Simulation summary

ScLiOSe [#119] by DFT (r2SCAN) → r2SCAN-calculated gap in the absence of spin-orbit effects 1.31 eV
RuAg3Br2F6 [#12] by r²SCAN shifted to the HSE06 gap → refractive index at 589 nm for light polarized at 16° to a 1.48, RI at 589 nm (along b) 1.80, refractive index at 589 nm at 16° to the c axis 2.06
Ga2Rh3Zr [#164] by DFT (r2SCAN) → formation enthalpy -0.8 eV/atom
NiCu2GeO4 [#10] by r²SCAN+U → V/N 11 Å³ per atom
C6H5O7PSSn2 [P-1] by r²SCAN+rVV10 → m_h* at 10° from [1−1−1] 2.7 m_0, m_h* at 22° from [11−1] 3.9 m_0, m_h* at 17° from [101] 8.0 m_0
Bi5Ga2O12 [C2/m] by DFT (r2SCAN) → net magnetic moment μ 0.1 μ_B/atom
Rb3ScCr2Se6 [C2/m] by r²SCAN+rVV10 shifted to the HSE06 gap → refractive index n for 589 nm light polarised normal to (001) 2.69, RI at 589 nm (along b) 3.30, real part of the refractive index for E ∥ a at 589 nm 3.32
PaAgSe3 [#12] by r²SCAN+rVV10 shifted to the HSE06 gap → refractive index at 589 nm at 45° to the c axis 3.55, RI at 589 nm (along b) 3.78, refractive index at 589 nm for light polarized at 21° to a 3.87